EV93 predicts that a neutral Ti interstitial in Ti3SiO8 (Cm) (36-atom cell) has a cell spin magnetic moment of 2.002 Bohr magnetons and a largest on-site spin moment of 1.027 Bohr magnetons. r²SCAN predicts that Fe incorporated on the Ta sublattice in Ta2O5 (Cmmm) (substituted fraction x = 1/8) has a cell spin magnetic moment of 3 Bohr magnetons and a largest on-site spin moment of 2.170 Bohr magnetons. r²SCAN+D3(BJ) gives Cr substituting for Pt in PtBr2I2 (C2/m) (1 in 5) (remark: doubtful: the moment doesn't fit the electron count, so bands are partly filled on this k-mesh) a cell spin magnetic moment of 2.59 Bohr magnetons and a largest on-site spin moment of 2.970 Bohr magnetons. LDA predicts that a neutral Nb-on-Te antisite in LiNbTe2 (P63/mmc) (calculated in a cell of 32 atoms) (remark: doubtful: the moment doesn't fit the electron count, so bands are partly filled on this k-mesh) has a cell spin magnetic moment of 0.790 Bohr magnetons and a largest on-site spin moment of 0.325 Bohr magnetons. rVV10 gives Pd incorporated on the Ge sublattice in GeSb2Te4 (R3m) (substituted fraction x = 1/7) (remark: doubtful: the moment doesn't fit the electron count, so bands are partly filled on this k-mesh) a cell spin magnetic moment of 1.232 Bohr magnetons and a largest on-site spin moment of 0.257 Bohr magnetons. PBEsol gives Pd incorporated on the Pb sublattice in rock-salt PbTe (Fm-3m) (substituted fraction x = 1/16) (remark: doubtful: the moment doesn't fit the electron count, so bands are partly filled on this k-mesh) a cell spin magnetic moment of 0.749 Bohr magnetons and a largest on-site spin moment of 0.193 Bohr magnetons. LDA gives a neutral Ga-on-Sb antisite (site 1 of 4) in Ga2AlSb3 (Pmm2) (calculated in a cell of 24 atoms) (remark: doubtful) a cell spin magnetic moment of 0.358 Bohr magnetons and a largest on-site spin moment of 0.095 Bohr magnetons. PBEsol predicts that Hg incorporated on the Ga sublattice (site 2 of 2) in ordered In0.6Ga0.4As0.8Sb0.2 (R3m) (substituted fraction x = 1/8) (remark: doubtful) has a cell spin magnetic moment of 0.383 Bohr magnetons and a largest on-site spin moment of 0.036 Bohr magnetons. r²SCAN+D3(BJ) predicts that Sb incorporated on the Se sublattice (site 1 of 2) in Sn3S4Se2 (P3m1) (doped with 12.5% antimony) (remark: doubtful: the moment doesn't fit the electron count, so bands are partly filled on this k-mesh) has a cell spin magnetic moment of 0.778 Bohr magnetons and a largest on-site spin moment of 0.201 Bohr magnetons. LDA gives Se substituting for Ga in zinc-blende GaP (F-43m) (3.7% Se) (remark: doubtful) a cell spin magnetic moment of 0.006 Bohr magnetons and a largest on-site spin moment of 0.001 Bohr magnetons. r²SCAN+rVV10 gives a neutral C vacancy (2-fold site) in PbC4O4 (I41/amd) (calculated in a cell of 36 atoms) a cell spin magnetic moment of 2 Bohr magnetons and a largest on-site spin moment of 0.685 Bohr magnetons. PBEsol predicts that N substituting for O in Ba2CdPoO6 (Fm-3m) (1 in 24) has a cell spin magnetic moment of 1.074 Bohr magnetons and a largest on-site spin moment of 0.712 Bohr magnetons. PBEsol+D3(BJ) gives a neutral Zn vacancy (site 2 of 3) in MgZn5O6 (P2) (calculated in a cell of 24 atoms) a cell spin magnetic moment of 1.946 Bohr magnetons and a largest on-site spin moment of 0.392 Bohr magnetons. r²SCAN predicts that Mg incorporated on the Pd sublattice in VPd3 (Pm-3m) (substituted fraction x = 1/24) (remark: doubtful) has a cell spin magnetic moment of 14.06 Bohr magnetons. PBEsol predicts that Hf incorporated on the Ti sublattice (13-fold site) in Ti4Rh3Co (P4/mmm) (substituted fraction x = 1/16) (remark: doubtful) has a cell spin magnetic moment of 2.944 Bohr magnetons. TASK predicts that a neutral Br vacancy in Ca2H3Br (P-3m1) (calculated in a cell of 54 atoms) has a cell spin magnetic moment of 1 Bohr magnetons and a largest on-site spin moment of 0.018 Bohr magnetons.